Computed values

When a Ga atom (bonded to 4 O; 2.68 Å from the defect) at an O vacancy holding two H (charge +2; as one H on metal and a hydroxyl; the missing O was bonded to 2 Ga and 1 Zn; nearest metals Ga at 1.8 Å, Zn at 2.0 Å, Ga at 2.7 Å, Zn at 3.1 Å and Zn at 3.6 Å) in amorphous InGaZnO4 with a low mass density of 5.24 g cm⁻³ is calculated with LAK on r2SCAN geometries (remark: such values missed their lab check; a learned potential made the glass), the NQCC C_Q for Ga-71 is 30.9 MHz.